Computed values

With PET-OMat-S (machine-learned potential), we obtain for a neutral P interstitial in YNi2GeP [I4mm] (25-atom cell, from the pure elements) an E$_{f}$ of 2.69 eV.

Calculations on the (1 0 0) facet of orthorhombic Hg$_{2}$CdSeTe$_{2}$ [Imm2] (4.5 Å thick film) with DFT-HSE06 yield an E$_{vac}$ − E$_{VBM}$ of 5.63 eV.

Calculations on Li2Ba2PSb [P-6m2] with DFT-PBEsol yield an atomic volume of 27.9 Å³/atom.

With DFT-r2SCAN, we obtain for monoclinic NiPt$_{2}$Ru$_{3}$ [Cm] a compression modulus of 290 GPa.

Calculations on a S-on-I substitution (SI) in orthorhombic Zr$_{2}$IBr$_{5}$ [Amm2] (site fraction 1/4) with r2SCAN+D3(BJ) yield an a-axis lattice constant of 6.274 angstrom, a lattice parameter b of 11.69 angstrom, a c lattice constant of 7.005 angstrom, a mean dopant–neighbour distance over the 2 closest atoms of 2.433 angstrom and a relative variation of the volume per atom of -1.870 %.

With MACE-MPA-0 (machine-learned potential), we obtain for neutral interstitial N (N$_{i}$) in cubic Ag$_{7}$Pt [Fm-3m] (32-atom supercell, Pt-rich conditions) an E$_{f}$ of 2.65 eV.

With MACE-MPA-0 (machine-learned potential), we obtain for Bi substituting for Te in Cu2CdGeSe2Te2 [Fmm2] (1 in 8) a substitution energy of 0.96 eV.

Calculations on a neutral Rh vacancy (site 2 of 2) in RuRh3Al4 [Pmmm] (32-atom cell, from the pure elements) with MACE-MPA-0 (machine-learned potential) yield an E$_{f}$ of 2.35 eV.

Calculations on orthorhombic Ag$_{4}$Mg$_{4}$Sr$_{3}$Ba [Amm2] with DFT (LDA) (remark: doubtful: it includes the strain energy of another functional's geometry) yield an E$_{mix}$ (ref. BaMgAg and SrMgAg, both I4/mmm) of 1.075 meV per atom.

Calculations on the (0 1 0) facet of orthorhombic Pt$_{2}$Mg$_{5}$Ba [Immm] (12.2 Å thick film) with DFT-r2SCAN yield a surface energy per unit area of 0.76 J/m2.

With DFT-r2SCAN, we obtain for a B-on-Si substitution (BSi) (site 1 of 2) in tetragonal MoSi$_{7}$C$_{8}$ [I-4m2] (site fraction 1/14) an electronic DOS in a window of about ±0.4 eV centered on the Fermi energy of 0.086 states/eV per atom, a spin polarization near the Fermi level of 93.28 %, a M$_{tot}$ per cell of 3 Bohr magnetons and a maximum atom-resolved spin moment of 0.835 Bohr magnetons.

Calculations on the (1 0 0) facet of beta-bismuth iron oxide [Pnma] (11.1 Å thick film) with DFT-HSE06 (remark: not the ground state) yield an electron affinity χ of 3.96 eV.

With r2SCAN+rVV10, we obtain for CrAuF6 [R-3] a maximum atom-resolved spin moment of 2.244 Bohr magnetons.

Calculations on the (11-20) facet of trigonal CdTlAsBr$_{6}$ [P312] (10.4 Å thick film) with DFT-r2SCAN yield an E$_{vac}$ − E$_{VBM}$ of 6.86 eV.

Calculations on a Cl-on-S substitution (ClS) (site 1 of 8) in monoclinic Zn$_{2}$CdBeS$_{4}$ [Cm] (site fraction 1/16) with DFT-r2SCAN (remark: doubtful: the moment doesn't fit the electron count, so bands are partly filled on this k-mesh) yield a M$_{tot}$ per cell of 0.778 Bohr magnetons and a maximum atom-resolved spin moment of 0.082 Bohr magnetons.

With DFT-PBEsol, we obtain for I substituting for Br in a sheet of NbS2Br2 (1 in 12) an E$_{vac}$ − E$_{VBM}$ of 5.52 eV.

With B1WC, we obtain for a neutral P vacancy (VP) (site 4 of 8) in trigonal Al$_{7}$GaP$_{8}$ [P3m1] (64 atoms/cell) a theoretical occupied-unoccupied gap of 0.000 eV.

With SevenNet-l3i5 (machine-learned potential), we obtain for a Cd-on-Zn substitution (CdZn) (14-fold site) in monoclinic Zn$_{8}$Pd$_{4}$La [C2/m] (site fraction 1/16) a substitution energy of 0.18 eV.

With DFT-PBEsol, we obtain for trigonal La$_{3}$N$_{2}$S [P-3m1] a heat of formation of -1.70 eV/atom.

Calculations on Zn substituting for Ga in CuCd2GaS4 [Cm] (1 in 4) with r2SCAN+rVV10 (remark: doubtful: it includes the strain energy of another functional's geometry) yield a substitution energy of 0.13 eV.

With AM05, we obtain for As substituting for Co (12-fold site) in Co2Al5 [P63/mmc] (1 in 8) (remark: doubtful: it includes the strain energy of another functional's geometry) a substitution energy of 3.20 eV.

Calculations on the (1 1 0) facet of cubic ReEuBa$_{2}$O$_{6}$ [Fm-3m] (6.0 Å thick film) with DFT-HSE06 (remark: not the ground state) yield an E$_{vac}$ − E$_{VBM}$ of 3.08 eV.

With DFT-r2SCAN, we obtain for a Ni-on-Sb substitution (NiSb) (3-fold site) in rhombohedral Sb$_{4}$Te$_{3}$ [R-3m] (site fraction 1/16) (remark: doubtful: it includes the strain energy of another functional's geometry) a substitution energy of 1.44 eV.

With PET-OMat-S (machine-learned potential), we obtain for tetragonal Au$_{12}$Mo$_{2}$Cr [I4/m] an E$_{mix}$ (ref. CrAu$_{4}$ and MoAu$_{4}$, both I4/m) of -6.217 meV per atom.